Computed values

We ran HSE06 hybrid DFT on a near-interface O vacancy with 2 N substituted for 2 O beside it, for amorphous SiO₂ on amorphous InGaZnO₄ (1.3 Å into the amorphous InGaZnO4 from interface 1) (remark: one site in one model; shallow levels aren't counted; the defect moves or rebonds away from this site; a nearby site is lower; a lower state of another sort isn't counted; includes a wider rearrangement of the stack) and found that its stable charge state at the a-InGaZnO₄ VBM is 4 e and its thermodynamically stable charge state for EF at the a-InGaZnO₄ CBM is 0.00 e.